Formula & Symmetry & Functional & Result \\
\hline
C24H12Br2F8N6O2 & P-1 & r2SCAN+rVV10 & occupation n_2p per C atom 2.6; occupied C 2p band centre relative to the VBM -5.62 eV; occupation n_1s per H atom 0.6; occupied H 1s band centre relative to the VBM -6.27 eV; occupation n_2p per O atom 4.5; occupied O 2p band centre relative to the VBM -4.26 eV \\
Ba6Bi3Sb & P21/c & r2SCAN+rVV10 & occupation n_5s per Sb atom 1.8; occupied Sb 5s band centre relative to the VBM -7.56 eV; occupation n_5p per Sb atom 5.0; occupied Sb 5p band centre relative to the VBM -0.77 eV \\
Br3Sc & R-3 & r2SCAN+rVV10 & occupation n_3d per Sc atom 1.5; occupation n_4p per Br atom 5.4; occupied Br 4p band centre relative to the VBM -1.53 eV \\
BaInSn4 & Immm & r2SCAN meta-GGA & occupation n_5s per Sn atom 1.5; barycentre of the filled part of the Sn 5s band referenced to the Fermi energy -7.00 eV; occupation n_5p per Sn atom 2.7; barycentre of the filled part of the Sn 5p band referenced to the Fermi energy -2.61 eV \\
Ba2Ge & Pnma & r2SCAN meta-GGA & occupation n_5p per Ba atom 6.0; occupied Ba 5p band centre relative to the VBM -14.08 eV; occupation n_4s per Ge atom 1.7; occupied Ge 4s band centre relative to the VBM -7.07 eV; occupation n_4p per Ge atom 4.3; occupied Ge 4p band centre relative to the VBM -0.90 eV \\
LaGd3V4O16 & C222 & r2SCAN meta-GGA & occupation n_5d per La atom 1.1; occupied La 5d band centre relative to the VBM -2.45 eV; occupation n_4f per La atom 0.2; occupied La 4f band centre relative to the VBM -1.48 eV; occupation n_5d per Gd atom 1.1; occupied Gd 5d band centre relative to the VBM -2.46 eV \\
LaAuOSe & P21 & r2SCAN+rVV10 & occupation n_5d per La atom 1.3; occupied La 5d band centre relative to the VBM -3.40 eV; occupation n_4f per La atom 0.2; occupied La 4f band centre relative to the VBM -2.62 eV; occupation n_5d per Au atom 9.6; occupied Au 5d band centre relative to the VBM -3.54 eV \\
La5Sc4Sn4 & I4/m & r2SCAN meta-GGA & occupation n_5d per La atom 2.1; barycentre of the filled part of the La 5d band referenced to the Fermi energy -1.43 eV; occupation n_4f per La atom 0.1; barycentre of the filled part of the La 4f band referenced to the Fermi energy -1.12 eV; occupation n_3d per Sc atom 1.7; barycentre of the filled part of the Sc 3d band referenced to the Fermi energy -1.03 eV \\
Br6K2LiTi & P21/c & r2SCAN+U+rVV10 & occupation n_3p per K atom 6.0; occupied K 3p band centre relative to the VBM -12.71 eV; occupation n_3d per Ti atom 2.4; occupied Ti 3d band centre relative to the VBM -2.13 eV; occupation n_4p per Br atom 5.6; occupied Br 4p band centre relative to the VBM -2.28 eV \\
Fe2Rh3 & P-3m1 & r2SCAN meta-GGA & occupation n_3d per Fe atom 6.5; barycentre of the filled part of the Fe 3d band referenced to the Fermi energy -3.56 eV; occupation n_4d per Rh atom 8.3; barycentre of the filled part of the Rh 4d band referenced to the Fermi energy -2.86 eV \\
BaN4WZr & P21/m & r2SCAN meta-GGA & occupation n_5p per Ba atom 6.0; occupied Ba 5p band centre relative to the VBM -11.91 eV; occupation n_4d per Zr atom 2.0; occupied Zr 4d band centre relative to the VBM -2.93 eV; occupation n_5d per W atom 3.6; occupied W 5d band centre relative to the VBM -3.73 eV \\
In2YZr & P4/mmm & r2SCAN meta-GGA & occupation n_4d per Y atom 2.2; barycentre of the filled part of the Y 4d band referenced to the Fermi energy -1.78 eV; occupation n_4d per Zr atom 3.1; barycentre of the filled part of the Zr 4d band referenced to the Fermi energy -1.52 eV; occupation n_5s per In atom 1.1; barycentre of the filled part of the In 5s band referenced to the Fermi energy -5.93 eV \\
F5O7V4 & P1 & r2SCAN+U & occupation n_3d per V atom 2.8; occupied V 3d band centre relative to the VBM -4.38 eV; occupation n_2p per O atom 4.6; occupied O 2p band centre relative to the VBM -3.45 eV; occupation n_2p per F atom 5.6; occupied F 2p band centre relative to the VBM -4.76 eV \\
La2Rh5Cu5 & Pmmm & r2SCAN meta-GGA & occupation n_5d per La atom 2.2; barycentre of the filled part of the La 5d band referenced to the Fermi energy -2.76 eV; occupation n_4f per La atom 0.2; barycentre of the filled part of the La 4f band referenced to the Fermi energy -1.79 eV; occupation n_4d per Rh atom 8.4; barycentre of the filled part of the Rh 4d band referenced to the Fermi energy -2.29 eV \\
CsHP2O6 & P-1 & r2SCAN meta-GGA & occupation n_2p per O atom 5.0; occupied O 2p band centre relative to the VBM -2.73 eV \\
Ga3Pd2PtZr3 & P-6 & r2SCAN meta-GGA & occupation n_4d per Zr atom 2.9; barycentre of the filled part of the Zr 4d band referenced to the Fermi energy -2.52 eV; occupation n_4d per Pd atom 9.1; barycentre of the filled part of the Pd 4d band referenced to the Fermi energy -3.99 eV; occupation n_5d per Pt atom 8.8; barycentre of the filled part of the Pt 5d band referenced to the Fermi energy -4.25 eV \\
C21H21OP & R3 & r2SCAN+rVV10 & occupation n_2p per C atom 3.0; occupied C 2p band centre relative to the VBM -4.16 eV; occupation n_1s per H atom 0.7; occupied H 1s band centre relative to the VBM -5.18 eV; occupation n_3p per P atom 1.7; occupied P 3p band centre relative to the VBM -4.62 eV \\
BaPtSb & P-6m2 & r2SCAN+rVV10 & occupation n_5p per Sb atom 4.0; barycentre of the filled part of the Sb 5p band referenced to the Fermi energy -2.55 eV \\
In3La4Si & Pmm2 & r2SCAN meta-GGA & occupation n_5p per In atom 2.2; barycentre of the filled part of the In 5p band referenced to the Fermi energy -1.45 eV; occupation n_3p per Si atom 3.0; barycentre of the filled part of the Si 3p band referenced to the Fermi energy -1.93 eV \\
F6Mn2Ra & P-31m & r2SCAN+U & occupation n_3d per Mn atom 5.1; occupied Mn 3d band centre relative to the VBM -1.89 eV; occupation n_2p per F atom 5.8; occupied F 2p band centre relative to the VBM -4.39 eV \\
Ag2GaZn9 & P4/mmm & r2SCAN meta-GGA & occupation n_4d per Ag atom 9.8; barycentre of the filled part of the Ag 4d band referenced to the Fermi energy -5.70 eV; occupation n_3d per Zn atom 10; barycentre of the filled part of the Zn 3d band referenced to the Fermi energy -7.96 eV; occupation n_4s per Ga atom 1.7; barycentre of the filled part of the Ga 4s band referenced to the Fermi energy -6.63 eV \\
CrHf2Li2S6 & C2/m & r2SCAN meta-GGA & occupation n_3d per Cr atom 4.7; occupied Cr 3d band centre relative to the VBM -2.41 eV; occupation n_5d per Hf atom 2.6; occupation n_3p per S atom 4.8; occupied S 3p band centre relative to the VBM -4.11 eV \\
C10H8CdN2O2S2 & P21/c & r2SCAN+rVV10 & occupation n_2p per N atom 2.2; occupied N 2p band centre relative to the VBM -7.11 eV; occupation n_1s per H atom 0.6; occupied H 1s band centre relative to the VBM -6.66 eV; occupation n_4d per Cd atom 10; occupied Cd 4d band centre relative to the VBM -7.60 eV \\
lammerite (As2Cu3O8) & P21/c & r2SCAN+U & occupation n_3d per Cu atom 9.2; occupied Cu 3d band centre relative to the VBM -3.16 eV; occupation n_4s per As atom 0.5; occupied As 4s band centre relative to the VBM -8.93 eV; occupation n_4p per As atom 1.2; occupied As 4p band centre relative to the VBM -5.07 eV \\